crystal  space group  functional  result
BaGaLaS4  P21/m  r2SCAN+rVV10  formation energy -1.97 eV atom⁻¹
Cs4O7V2  C2/m  DFT (r2SCAN)  energy spacing of the two uppermost valence bands 0.00 eV
CeS4Tl2U  P2/m  r2SCAN+rVV10  hole effective mass along [010] 3.9 m0; hole effective mass m_h* at 18° from the (100) normal 11 m0; m_h* (18° from c) 24 m0
Cr2MnCo  F-43m  DFT (r2SCAN)  Cr 3d contribution to N(E_F) in states per eV per Cr atom 0.81; Mn 3d contribution to N(E_F) in states per eV per Mn atom 0.39; Co 3d contribution to N(E_F) in states per eV per Co atom 0.75
BaOSSn  Pbcm  r2SCAN+rVV10  G 12.3 GPa; Young's modulus 32.3 GPa; Poisson coefficient 0.31; calculated density 4.88 g/cm3; hydrostatic bulk modulus 28.3 GPa; A^U 5.3
MoN4Sr3  C2/c  hybrid DFT (HSE06)  theoretical minimum vertical gap between the valence and conduction bands 3.01 eV; theoretical E_g (with SOC) 3.01 eV
NaRhO(AsO4)  C2/c  hybrid DFT (HSE06)  largest unsigned sphere-projected magnetic moment among oxygen sites 0.12 Bohr magnetons
AgVO3  P21/m  DFT (r2SCAN)  formation energy -1.80 eV atom⁻¹
Pm3Rb4S8Tm  R-3m  r2SCAN+rVV10  d_NN(Tm–S) 2.75 angstrom; d_NN(Pm–S) 2.82 angstrom; d_NN(Rb–S) 3.30 angstrom
Ni6PtV2  C2/m  DFT (r2SCAN)  real relative permittivity (n² − k²) at 633 nm -8.5; imaginary part of the dielectric function at 633 nm 53
CuKMnS3  P21/m  DFT (r2SCAN)  magnitude of C_Q(Cu) 10.2 MHz; highest nuclear quadrupole resonance frequency of copper 5.81 MHz; manganese electric field gradient (V_zz) -1.10 ×10²¹ V/m²; Mn quadrupolar asymmetry parameter η_Q 0.71; magnitude of C_Q(Mn) 8.75 MHz; highest nuclear quadrupole resonance frequency of manganese 2.43 MHz
CrSSb  P213  DFT (r2SCAN)  modulus of the Cr atomic spin moment with SO coupling 2.92 Bohr magnetons; total spin moment (SOC included) 3.00 μB per formula unit
Ba5Si2N6  C2/c  DFT (r2SCAN)  convex hull distance ΔE_hull 7 meV atom⁻¹; E_coh per atom 4.79 eV atom⁻¹; calculated density 5.49 g/cm3
MoN3Y  P21/m  r2SCAN+SOC  valence-band spin-splitting energy 0.00 meV; VB spin-splitting coefficient α 0.00 eV Å; SOC-induced conduction-band spin splitting 0.00 meV; conduction-band spin-splitting coefficient α 0.00 eV Å
C7H3KN2O6  C2/c  r2SCAN+rVV10 shifted to the HSE06 gap  absorption threshold for vertical transitions at α = 1 μm⁻¹ 3.68 eV; theoretical absorption onset relative to the band gap 0.37 eV; absorption threshold for vertical transitions at α = 10 μm⁻¹ 4.63 eV; direct absorption coefficient at 589 nm 0.00 per μm; ideal solar cell efficiency for a 0.5 μm thick absorber with direct absorption only 0.8 %
As2BaPdZn  I-4m2  DFT (r2SCAN)  formation energy -0.76 eV atom⁻¹
OSc3Zn  Cmcm  DFT (r2SCAN)  unscreened free-carrier plasma energy ħω_p 2.42 eV; minimum unscreened ħω_p over polarizations 1.00 eV; lowest volume plasmon energy E_p 7.89 eV; Q_LSP (−ε′/ε″) at 633 nm 0.07; solar absorptance at zero transmittance 48 %; T_vis of a 10 nm film 36 %
Au2Ca2Sr  Cmc21  DFT (r2SCAN)  DOS(E_F) 0.53 per eV per atom
CaLa2O4  Fd-3m  r2SCAN shifted to the HSE06 gap  absorption threshold for vertical transitions at α = 10 μm⁻¹ 5.72 eV; direct absorption coefficient at 589 nm 0.00 per μm; ideal solar cell efficiency for a 0.5 μm thick absorber with direct absorption only 0.0 %
V3Rh3Pd2  Immm  DFT (r2SCAN)  palladium electric field gradient (V_zz) 3.43 ×10²¹ V/m²; Pd quadrupolar asymmetry parameter η_Q 0.48; magnitude of C_Q(Pd) 54.7 MHz; highest nuclear quadrupole resonance frequency of palladium 15.7 MHz
O7P2Tc  P21  DFT (r2SCAN)  d_NN(P–O) 1.51 angstrom; d_NN(Tc–O) 1.98 angstrom
MoRuTi3  Cmcm  DFT (r2SCAN)  molybdenum electric field gradient (V_zz) 0.46 ×10²¹ V/m²; Mo quadrupolar asymmetry parameter η_Q 0.73; magnitude of C_Q(Mo) 0.246 MHz; highest nuclear quadrupole resonance frequency of molybdenum 0.068 MHz; ruthenium electric field gradient (V_zz) 1.16 ×10²¹ V/m²; Ru quadrupolar asymmetry parameter η_Q 0.37
CuMnPt6  P4/mmm  DFT (r2SCAN)  magnetic moment 0.00 μB/atom
InO6PZn2  C2/c  DFT (r2SCAN)  3p-projected electron count per P site in the occupied bands 1.0; occupied P 3p band center relative to the valence band maximum -5.61 eV; 2p-projected electron count per O site in the occupied bands 5.1; occupied O 2p band center relative to the valence band maximum -2.94 eV